First-principles data

α-cristobalite SiO₂(101) slab bearing 4.9 single silanols (≡Si-OH) per square nanometer of surface, band of the S-H stretch of SH bonded to Hf (one mode per cell) at the reacting site after the step O-HfI3* + H2S → O-HfI2(SH)* + HI (earlier: HfI4 binds at O-H and loses I as HI), 1.6 nm² surface cell
functional: r2SCAN+rVV10
remark: the product may have lower forms
mean bond length ⟨r⟩ of the stretching bonds: 1.344 Å
longitudinal Cartesian force constant between the bonded atoms: 24.7 eV/Å²